1. clean Co(0001), surface Co atom (bonded to 9 Co, and to 2 C of the adsorbate; 0.2 Å above the adsorbate-free surface's top heavy atom) beside reacted EtI (split into C2H5 (on Co) and I (on Co)), at a coverage of 1.19/nm²: PBEsol ΔSCF on r2SCAN+rVV10 geometries (remark: its lab check passed, but had no case like this; its calibration, in a metal, may not carry over; other products may be lower; about the mean of a spin-split line) Co 2p3/2 core-level binding energy (CLBE, Fermi-level reference, aligned to one measured peak) 778.23 eV
2. adsorbate-free (111) surface of CoSi2 with Si/Co/Si as its top three atomic layers, surface Co atom (bonded to H and 7 Si; 0.5 Å below the adsorbate-free surface's top heavy atom) beside reacted HI (split into I (on Co and Si) and H (on Co)), at a coverage of 0.91/nm²: PBEsol ΔSCF on r2SCAN+rVV10 geometries (remark: its lab check passed, but had no case like this; its calibration, in a metal, may not carry over; other products may be lower) Co 2p3/2 core-level binding energy (CLBE, Fermi-level reference, aligned to one measured peak) 778.55 eV